We ran CAM-B3LYP on a neutral vacancy on the Sb sublattice in full-Heusler Ba2AuSb (supercell size: 32 atoms) and found that its largest local spin magnetic moment μ_spin is 0.019 μB.

When the (0 0 1) face of FeNb2O6 (C2/m) (film 17.9 angstroms in thickness) is calculated with HSE06, the largest local spin magnetic moment μ_spin is 3.553 μB.

We ran HISS on La2Mo2O7 (I41/amd) and found that its largest local spin magnetic moment μ_spin is 1.371 μB.

We ran HSE06+D3(BJ) on an ultrathin sheet of Cu2MoBr6 (R-3) (1L nanosheet) and found that its largest local spin magnetic moment μ_spin is 1.759 μB.